* aminated m-HfO2(001) with 3.8 bridging NH2/nm² and 3.8 bridging OH/nm², surface Hf atom (bonded to 5 O and N, and to O of the adsorbate; 1.2 Å below the adsorbate-free surface's top heavy atom; one of 2 alike) beside reacted acetylacetone (enol) (split into C5H7O2 (on Hf) and H (on N)), adsorption density 0.95 nm⁻²: PBEsol ΔSCF on r²SCAN+rVV10 geometries (remark: its lab check passed, but had no case like this; the surface is metastable, as it has a lower form; its calibration, in a metal, may not carry over; other products may be lower; less sure for a transition metal in a compound) E_B(Hf 4f7/2) (adsorbate-free surface E_vac = 0, calibrated to one experimental line) 20.32 eV
* α-cristobalite SiO2 (101) with silanol number α_OH = 4.9 nm⁻² (single silanols), Hf atom (in C6H20HfN3O3Sn; bonded to 3 O and N, and to 2 O of the surface) of the adsorbed product of the step Hf-O-H* + Sn(NMe2)4 → Hf-O-Sn(NMe2)3* + HNMe2 (earlier: HfCl4 binds at O-H and loses Cl as HCl, then H2O replaces the grafted group's Cl with OH, releasing HCl (three times)), adsorption density 0.61 nm⁻²: HSE06 ΔSCF on r²SCAN+rVV10 geometries (remark: its lab check passed, but had no case like this; its calibration, in a metal, may not carry over; the product may have lower forms; less sure for a transition metal in a compound) E_B(Hf 4f7/2) (adsorbate-free surface E_vac = 0, calibrated to one experimental line) 22.28 eV